Simulation summary

When Mo2O2ICl7 [P1] is calculated with TPSSh, the computed smallest direct gap is 1.190 eV. When TiCoCu [I4mm] (at 5 GPa) is calculated with r2SCAN, the lattice constant a is 3.039 Å, the lattice constant c is 8.043 Å, the density is 7.615 g/cm³, the mean distance to the nearest neighbour is 2.504 Å, the shortest distance from Cu to its first shell of neighbours is 2.531 Å and the longest distance from Cu to its first shell of neighbours is 2.685 Å. When PdGa2F5 [P4/mmm] is calculated with SevenNet-l3i5 (machine-learned potential), the volume is 17.0 Å³ per atom. We ran r2SCAN on MoZrSi2C4 [P3m1, trigonal] (P3m1 configuration, 30% heteroatomic pairs) and found that its density is 4.873 g/cm³, its mean distance to the nearest neighbour is 1.947 Å, its lattice constant a is 3.218 Å and its lattice constant c is 22.15 Å. When V2ZrC [Cmcm, orthorhombic] ((010) biaxial strain, ε∥ = +2.4%, ε⊥ = 0) is calculated with PET-OMat-S (machine-learned potential), the energy relative to the unstrained cell is 20.63 meV/atom and the mean in-plane stress, positive in tension is 10.29 GPa. We ran r2SCAN+D3(BJ) on SiO2 (silicon dioxide) [P21, monoclinic] (+3% shear, axes [100] and [010]) and found that its hole mass (harmonic mean over directions) is 2.688 m_e, its energy relative to the unstrained cell is 1.153 meV/atom and its shear stress is 0.796 GPa. We ran r2SCAN on Al5NbTi6 [P2/m, monoclinic] and found that its volume is 16.3 Å³ per atom. We ran r2SCAN on NiZn2Ag3Na3O6 [P31m, trigonal] (remark: doubtful: the average over energy may be far from the value at the Fermi level itself, and can even change the other way) and found that its density of states within about 0.4 eV of the Fermi level is 0.238 states/eV per atom. We ran r2SCAN on AgCsC2 [P42/mmc, tetragonal] and found that its volume is 30.3 Å³ per atom. We ran PBEsol on Ni8Zr [I4/mmm, tetragonal] (spin polarization neglected) and found that its volume is 11.4 Å³ per atom. When Cd2Hg2ZnSe5 [I-4m2] (-2% uniaxial strain along [001]) is calculated with HSE06, the lattice constant a is 4.316 Å, the lattice constant c is 29.93 Å, the density is 6.471 g/cm³, the mean distance to the nearest neighbour is 2.611 Å, the shortest distance from Zn to its first shell of neighbours is 2.509 Å and the longest distance from Zn to its first shell of neighbours is 2.509 Å. We ran HSE12s on MgPbSe2 [Pmmn, orthorhombic] (+4.5% shear, axes [010] and [100]) and found that its computed smallest direct gap is 1.882 eV. When BaSrCuAsO [P-1] is calculated with HSE06 (remark: doubtful: a label or description may not fit the structure that was computed), the computed band gap is 1.35 eV. We ran SevenNet-l3i5 (machine-learned potential) on PdCs2F3I [Amm2, orthorhombic] and found that its volume is 29.0 Å³ per atom. When GaLi2Ba [R-3m, rhombohedral] is calculated with optB86b-vdW, the computed band gap is 0.00 eV. When Cs4Rb4ZnHgBi4 [C2/m] is calculated with HSE06, the computed smallest direct gap is 0.849 eV.